Calculated properties

* gamma-InSe (R3m): r2SCAN+rVV10 magnetic moment 0.00 μB per atom
* NaLi2VSi4O12 (P21): r²SCAN magnetic moment 0.00 μB per atom
* ruthenium palladium zinc antimonide Ru8PdZn7Sb8 (Fm-3m): r2SCAN+rVV10 magnetic moment 0.00 μB per atom
* tin selenide SnSe5 (C2/m): r2SCAN+rVV10 magnetic moment 0.00 μB per atom
* cesium rubidium silver antimonide CsRb2Ag3Sb2 (R-3m): r2SCAN+rVV10 magnetic moment 0.00 μB per atom
* lithium copper fluoride LiCuF6 (R-3): r2SCAN+rVV10 magnetic moment 0.00 μB per atom
* barium tantalum oxide Ba3Ta2O8 (R-3m): r²SCAN magnetic moment 0.00 μB per atom
* Fe7Co11 intermetallic (Cmmm): r²SCAN magnetic moment 2.28 μB per atom
* potassium magnesium arsenide KMgAs (P4/nmm): optB86b-vdW magnetic moment 0.00 μB per atom
* AlBeCuHgTe5Zn (C2): r2SCAN+rVV10 magnetic moment 0.00 μB per atom
* AlGaSSe (P63mc): r²SCAN magnetic moment 0.00 μB per atom
* lutetium copper zinc selenide LuCuZnSe3 (R3m): r²SCAN magnetic moment 0.00 μB per atom
* Zr2(CN2)N2 (Immm): r²SCAN magnetic moment 0.00 μB per atom
* Ac5B10C5Ni6Rh4 (I4/mmm): r²SCAN magnetic moment 0.00 μB per atom
* KNaCaY2ZrSb2TeBr2 (P4/nmm): LDA magnetic moment 0.00 μB per atom
* Ta7Ga2 (I4/mmm): r²SCAN magnetic moment 0.00 μB per atom
* barium lead sulfide BaPbS2 (I41/amd): r2SCAN+rVV10 magnetic moment 0.00 μB per atom
* CuBeTe2 (I-42d): optB86b-vdW magnetic moment 0.00 μB per atom
* potassium ruthenium oxide KRuO3 (Pm-3m): r²SCAN magnetic moment 0.00 μB per atom
* Pr3AlN (Pm-3m): r2SCAN+rVV10 (remark: 4f moments left out) magnetic moment 0.00 μB per atom
* Ba6Sc2Ti4O17 (P63/mmc): HSE06 magnetic moment 0.00 μB per atom
* Ta3B2C2 (P-6m2): r²SCAN magnetic moment 0.00 μB per atom
* Ba8O21Ti6 (P4/nmm): r2SCAN+U+rVV10 magnetic moment 0.00 μB per atom
* tin silicide SnSi9 (I-4): r2SCAN+rVV10 magnetic moment 0.00 μB per atom